Computed values

We ran DFT-r2SCAN on the silicon–hydrogen complex (Si_{La}–H_{i}) in A-type La2O3 (in the q = +2 charge state) and found that its Bader atomic charge at a single O site (distance to defect centre: 1.4 Å) is -1.56 e, its Bader atomic charge at a single O site (distance to defect centre: 1.5 Å) is -1.56 e, its Bader atomic charge at a single O site (distance to defect centre: 2.2 Å) is -1.41 e, its Bader atomic charge at a single O site (distance to defect centre: 2.5 Å) is -1.56 e, its Bader atomic charge at a single O site (distance to defect centre: 2.7 Å) is -1.53 e and its Bader atomic charge at a single La site (distance to defect centre: 3.2 Å) is 2.11 e.

When a surface O atom (bonded to 2 Al, and to Ti of the adsorbate; level with the adsorbate-free surface's top heavy atom; one of 2 alike) beside the adsorbed product of the step O-H* + O-TiCl3* → (O)2TiCl2* + HCl (earlier: TiCl4 binds at O-H and loses Cl as HCl) on hydroxylated (0001) surface of α-Al2O3 with a bridging OH density of 15.3 nm⁻² (surface coverage 0.73 nm⁻²) is calculated with r²SCAN on r²SCAN+rVV10 geometries (remark: the product may have lower forms), the atoms-in-molecules (AIM) charge on O in the ground state is -1.33 e, the Bader charge on core-ionised O, counting the hole's positive charge is -0.82 e and the spread of the O 1s initial-state shifts across like atoms (highest minus lowest) is 0.35 eV.

When the lanthanum–yttrium complex (LaZr–YZr) in ordered Hf0.5Zr0.5O2 (Pc) (polar orthorhombic phase, Hf and Zr in alternate (001) planes, charge 0, atom: O with 1 O at 1.50 Å, 1 Zr at 2.20 Å, 1 Y at 2.32 Å and 1 Hf at 2.38 Å, 2.3 Å from the defect) is calculated with DFT-r2SCAN, the QTAIM atomic charge of O in the ground state is -0.76 e and the shift in the QTAIM atomic charge of O from its value in the defect-free crystal is 0.56 e.

We ran r²SCAN on r²SCAN+rVV10 geometries on an O atom (in C4H10AlO; bonded to C and Al; accepting 2 H bonds from O) of the adsorbed product of the step O-H* + AlMe2(OiPr) → O-AlMe(OiPr)* + CH4 on amorphous SiO2 with 4.1 OH per nm² (coverage 0.69 per nm²) (remark: one small patch, and a learned potential made the glass; the surface is metastable, as it has a lower form; the product may have lower forms) and found that its atoms-in-molecules (AIM) charge on O in the ground state is -1.36 e, its Bader charge on core-ionised O, counting the hole's positive charge is -0.79 e and its extra electrons in the adsorbate's Bader volumes with the core hole relative to the ground state (overestimate of charge transfer) is 0.13.

We ran r²SCAN on r²SCAN+rVV10 geometries on an O atom (bonded to C, and to Hf of the surface) of intact adsorbed HCOOH on bare monoclinic-phase HfO2 (001) substrate (surface coverage 0.95 nm⁻²) (remark: the surface is metastable, as it has a lower form; at best metastable, as a reacted form is lower; a bond of the surface opens) and found that its atoms-in-molecules (AIM) charge on O in the ground state is -1.28 e, its Bader charge on core-ionised O, counting the hole's positive charge is -0.73 e and its extra electrons in the adsorbate's Bader volumes with the core hole relative to the ground state (overestimate of charge transfer) is 0.35.

We ran DFT-r2SCAN on the niobium–vacancy complex (NbZr–VZr) in monoclinic ZrO2 (P2_1/c) (in the q = -3 charge state) and found that its Bader atomic charge at a single O site (distance to defect centre: 3.9 Å) is -1.35 e, its Bader atomic charge at a single O site (distance to defect centre: 4.0 Å) is -1.30 e, its Bader atomic charge at a single Zr site (distance to defect centre: 4.3 Å) is 2.63 e and its Bader atomic charge at a single Zr site (distance to defect centre: 4.5 Å) is 2.66 e.

When a surface O atom (bonded to H and Zn, and to Sn of the adsorbate; donating an H bond to O; 0.6 Å above the adsorbate-free surface's top heavy atom) beside the adsorbed product of the step O-SnMe(NMe2)2* + H2O → O-SnMe(NMe2)(OH)* + HNMe2 (earlier: SnMe(NMe2)3 binds at O-H and loses NMe2 as HNMe2) on hydroxyl-covered wurtzite-type ZnO(0001) bearing 5.6 bridge-bonded OH groups per square nanometer (surface coverage 0.92 nm⁻²) is calculated with r²SCAN on r²SCAN+rVV10 geometries (remark: the slab has an unscreened polarization field; the product may have lower forms), the atoms-in-molecules (AIM) charge on O in the ground state is -1.32 e and the Bader charge on core-ionised O, counting the hole's positive charge is -0.86 e.